At the LDA level, Ga2NP in P3m1 shows a density of states within about 0.2 eV of the Fermi level of 0.220 states/eV per atom.
According to WC, Ni3Te2 in P21/m has a density of states within about 0.2 eV of the Fermi level of 0.806 states/eV per atom.
At the PBEsol level, B2 FeCo in Pm-3m shows a density of states within about 0.2 eV of the Fermi level of 0.723 states/eV per atom, a mean Fermi velocity of 3.862 10⁵ m/s, a spin polarisation near the Fermi level of -55.94 %, a largest spin moment on one atom of 2.739 μB, a Drude plasma energy (mean over directions) of 6.369 eV and a resistivity times mean free path, ρλ (mean over directions) of 7.373 10⁻¹⁶ Ω m². In experiments on it, the ordered moment is 2.9 μB (for Fe).
According to LAK, Sb3Ga2P4As in R3m has a density of states within about 0.2 eV of the Fermi level of 0.147 states/eV per atom.
According to LAK, NbTiPb2O6 in P4/mmm has a density of states within about 0.2 eV of the Fermi level of 0.242 states/eV per atom, a spin polarisation near the Fermi level of 26.69 % and a largest spin moment on one atom of 0.379 μB.
At the PBE level, NbMoN2 in P-3m1 (+1% biaxial strain in the (11-20) plane) shows a density of states within about 0.2 eV of the Fermi level of 0.424 states/eV per atom, an energy relative to the unstrained cell of 4.462 meV/atom and a mean in-plane stress, positive in tension of 6.485 GPa.
According to MS2, RuCo3Ag2 in Pmmm (on the lattice of RuCo3Ni2) has a density of states within about 0.2 eV of the Fermi level of 0.704 states/eV per atom, a spin polarisation near the Fermi level of -29.76 % and a largest spin moment on one atom of 1.765 μB.
According to LDA, BiFeSrBaO6 in F-43m (+1.2% biaxial strain parallel to (001)) (remark: not the ground state; doubtful) has a density of states within about 0.2 eV of the Fermi level of 0.099 states/eV per atom and a spin polarisation near the Fermi level of -79.09 %.
At the PBEsol+SOC level, a 2D form of SnWS4 (remark: doubtful) shows a density of states within about 0.2 eV of the Fermi level of 0.273 states/eV per atom.
According to PBEsol, LiAgO in P4/mmm (at 2.5 gigapascals) (remark: doubtful) has a density of states within about 0.2 eV of the Fermi level of 0.096 states/eV per atom.
At the PBEsol level, C49 hafnium disilicide shows a density of states within about 0.2 eV of the Fermi level of 0.234 states/eV per atom.
According to PBEsol, MnCrO4 in Cmmm has a density of states within about 0.2 eV of the Fermi level of 0.351 states/eV per atom, a spin polarisation near the Fermi level of -68.24 % and a largest spin moment on one atom of 2.404 μB.
According to PBEsol, Ga2AlLi2As in P3m1 (+1.5% biaxial strain parallel to (10-10)) has a density of states within about 0.2 eV of the Fermi level of 0.208 states/eV per atom, an energy relative to the unstrained cell of 2.261 meV/atom and a mean in-plane stress, positive in tension of 1.315 GPa.
At the PBE level, Sn7Ge in P-43m shows a density of states within about 0.2 eV of the Fermi level of 0.086 states/eV per atom, a shear modulus (Hill average) of 21.71 GPa, a Young's modulus (Hill average) of 54.84 GPa, an elastic constant C11 of 59.40 GPa, an elastic constant C12 of 28.11 GPa and an elastic constant C44 of 27.04 GPa.
According to LDA, WTa in P4/nmm has a density of states within about 0.2 eV of the Fermi level of 0.620 states/eV per atom and a mean Fermi velocity of 6.978 10⁵ m/s.
According to PBEsol, SnGe in P63/mmc (remark: doubtful) has a density of states within about 0.2 eV of the Fermi level of 0.497 states/eV per atom.
According to PBEsol, Pd2SrGe2 in I4/mmm (at 8 gigapascals) has a density of states within about 0.2 eV of the Fermi level of 0.570 states/eV per atom.
At the r2SCAN level, L10 CuNi (remark: doubtful) shows a density of states within about 0.2 eV of the Fermi level of 1.014 states/eV per atom.
According to RPBE, Pd2GeSi in P21/m (+0.75% uniaxial strain along [010]) has a density of states within about 0.2 eV of the Fermi level of 0.279 states/eV per atom.
According to PBE+D3(BJ), HgTe in P63/mmc (remark: doubtful) has a density of states within about 0.2 eV of the Fermi level of 0.187 states/eV per atom.
At the RPBE level, AlMg in R-3m shows a density of states within about 0.2 eV of the Fermi level of 0.406 states/eV per atom and a mean Fermi velocity of 11.92 10⁵ m/s.
According to PBE, SnCuRhMn in F-43m (at 15 gigapascals) has a density of states within about 0.2 eV of the Fermi level of 0.531 states/eV per atom, a mean Fermi velocity of 4.775 10⁵ m/s, a spin polarisation near the Fermi level of -19.83 % and a largest spin moment on one atom of 3.247 μB.
At the PBEsol level, Ti4Si3Ge in P2/m shows a density of states within about 0.2 eV of the Fermi level of 0.538 states/eV per atom.
At the PBE level, RuMoTi2 in P2/m shows a density of states within about 0.2 eV of the Fermi level of 1.097 states/eV per atom and a mean Fermi velocity of 3.549 10⁵ m/s.
At the SCAN level, Ag3Sb in Pmm2 (-0.5% biaxial strain in the (001) plane) shows a density of states within about 0.2 eV of the Fermi level of 0.267 states/eV per atom.
According to LDA, Nb2Ti2CN3 in Pmmm (-1% biaxial strain parallel to (100)) (remark: doubtful: the k-mesh, or the interpolation on it, may be too coarse) has a density of states within about 0.2 eV of the Fermi level of 0.395 states/eV per atom.
According to PBEsol, Ti2CN in Pmm2 (+1.6% uniaxial strain along [010], other dimensions held) has a density of states within about 0.2 eV of the Fermi level of 0.757 states/eV per atom, a mean Fermi velocity of 2.257 10⁵ m/s, an energy relative to the unstrained cell of 3.568 meV/atom and a uniaxial stress, positive in tension of 6.944 GPa.
According to PBE, Co3Ti3Ge2Si in P-6 (-1% biaxial strain parallel to (0001)) has a density of states within about 0.2 eV of the Fermi level of 0.724 states/eV per atom.
According to PBEsol, Ga2TeS in R-3m (+0.5% biaxial strain in the (10-10) plane) has a density of states within about 0.2 eV of the Fermi level of 0.419 states/eV per atom, a mean Fermi velocity of 8.511 10⁵ m/s, an energy relative to the unstrained cell of 0.289 meV/atom and a mean in-plane stress, positive in tension of 0.512 GPa.
At the PBEsol level, NbTaAsP in Imm2 (-3.6% (010) biaxial strain, out-of-plane dimension fixed) shows a density of states within about 0.2 eV of the Fermi level of 0.138 states/eV per atom, an energy relative to the unstrained cell of 62.15 meV/atom and a mean in-plane stress, positive in tension of -18.15 GPa.
According to optB88-vdW, NiPtGeSi in P21/m has a density of states within about 0.2 eV of the Fermi level of 0.362 states/eV per atom.
At the PBE level, CrZrN2 in P-6m2 (remark: not the ground state) shows a density of states within about 0.2 eV of the Fermi level of 0.458 states/eV per atom, a mean Fermi velocity of 4.040 10⁵ m/s, a spin polarisation near the Fermi level of 19.11 % and a largest spin moment on one atom of 2.774 μB.